First-principles data

| formula | space group | system | experiment | functional | remark | result |
|---|---|---|---|---|---|---|
| intermetallic YCuAg | Cmcm, #63 | - | - | r2SCAN | - | ρ$_{calc}$ 7.336 g/cm3; mean NN distance 2.793 Å; a 4.289 Å; lattice parameter b 9.768 Å; unit cell dimension c 5.626 Å; mean bond length between the Cu site and its 9 nearest neighbours 2.850 Å |
| Ba$_2$TiMnO$_6$ (barium titanium manganese oxide) | Fm$\bar{3}$m, #225 | - | - | r2SCAN | not the ground state | ρ$_{calc}$ 6.409 g/cm3; mean NN distance 2.120 Å; a 7.887 Å; mean bond length between the Ti site and its 6 nearest neighbours 1.998 Å |
| Ba2PdPtGe6 | Amm2 | - | - | PBEsol | - | ρ$_{calc}$ 7.952 g/cm3; mean NN distance 2.689 Å; a 6.417 Å; lattice parameter b 6.452 Å; unit cell dimension c 10.21 Å; mean bond length between the Ba site and its 17 nearest neighbours 3.451 Å |
| K$_4$OI$_2$ | I4/mmm, #139 | - | - | PBEsol | - | ρ$_{calc}$ 2.972 g/cm3; mean NN distance 2.863 Å; a 5.242 Å; unit cell dimension c 17.33 Å; mean distance between the K site and its first-shell neighbors 2.598 Å |
| LiAuTe2 | P3m1 | - | - | r2SCAN | - | ρ$_{calc}$ 6.582 g/cm3; mean NN distance 2.673 Å; a 4.021 Å; unit cell dimension c 8.274 Å; mean bond length between the Li site and its 4 nearest neighbours 2.768 Å |
| La$_2$YLuO$_6$ (lanthanum yttrium lutetium oxide) | P2$_1$/c, #14 | - | - | r2SCAN | - | ρ$_{calc}$ 7.082 g/cm3; mean NN distance 2.248 Å; a 5.850 Å; lattice parameter b 6.051 Å; unit cell dimension c 10.27 Å; lattice parameter β (conventional cell) 124.6 degrees |
| Ba2TiPtO6 | Fm-3m | - | - | r2SCAN | - | ρ$_{calc}$ 7.875 g/cm3; mean NN distance 2.156 Å; a 8.029 Å; mean bond length between the Ti site and its 6 nearest neighbours 1.977 Å |
| In$_3$Al$_2$GaN$_6$ (indium aluminum gallium nitride) | C2/m, #12 | - | - | PBEsol | - | ρ$_{calc}$ 7.206 g/cm3; mean NN distance 2.141 Å; a 5.364 Å; lattice parameter b 9.286 Å; unit cell dimension c 5.414 Å; lattice parameter β (conventional cell) 109.3 degrees |
| HfTi$_2$NbN$_4$ (hafnium titanium niobium nitride) | P3m1, #156 | - | - | r2SCAN | - | ρ$_{calc}$ 8.501 g/cm3; mean NN distance 2.167 Å; a 2.997 Å; unit cell dimension c 10.63 Å; mean bond length between the Nb site and its 6 nearest neighbours 2.193 Å |
| intermetallic MoRh | P2$_1$/m, #11 | - | - | r2SCAN | - | ρ$_{calc}$ 11.40 g/cm3; mean NN distance 2.700 Å; a 2.733 Å; lattice parameter b 4.407 Å; unit cell dimension c 4.810 Å; lattice parameter β (conventional cell) 90.01 degrees |
| Cs$_2$KH$_6$N$_3$ | Cm, #8 | - | - | HSE06 | - | ρ$_{calc}$ 2.738 g/cm3; mean NN distance 1.493 Å; a 13.05 Å; lattice parameter b 4.817 Å; unit cell dimension c 7.206 Å; lattice parameter β (conventional cell) 109.2 degrees |
| intermetallic YCo$_2$Sn | Fm$\bar{3}$m, #225 | - | - | r2SCAN | - | ρ$_{calc}$ 8.142 g/cm3; mean NN distance 2.783 Å; a 6.428 Å; mean bond length between the Co site and its 14 nearest neighbours 2.968 Å |
| LuZrGe$_4$ (lutetium zirconium germanide) | Pm, #6 | - | - | r2SCAN | - | ρ$_{calc}$ 8.081 g/cm3; mean NN distance 2.690 Å; a 3.864 Å; lattice parameter b 3.791 Å; unit cell dimension c 8.046 Å; lattice parameter β (conventional cell) 103.9 degrees |
| B1 indium(III) nitride | - | biaxial ε$_∥$ = -1.6%, (110) plane | unstrained InN (P63mc): density = 6.88 g/cm³ | HSE06 | - | ρ$_{calc}$ 8.763 g/cm3; mean NN distance 2.282 Å; distance from indium to the closest atom in its first coordination shell 2.282 Å; longest In bond length in the first coordination shell 2.313 Å; perpendicular strain ε$_⊥$ along the (110) normal 1.043 % |
| TaNiSi$_4$ (tantalum nickel silicide) | R$\bar{3}$m, #166 | - | - | r2SCAN | - | ρ$_{calc}$ 6.614 g/cm3; mean NN distance 2.349 Å; a 3.681 Å; unit cell dimension c 22.59 Å; mean bond length between the Ta site and its 8 nearest neighbours 2.644 Å |
| intermetallic LiYAuIn | F$\bar{4}$3m, #216 | - | - | r2SCAN | - | ρ$_{calc}$ 8.525 g/cm3; mean NN distance 2.954 Å; a 6.823 Å; mean bond length between the In site and its 8 nearest neighbours 2.954 Å |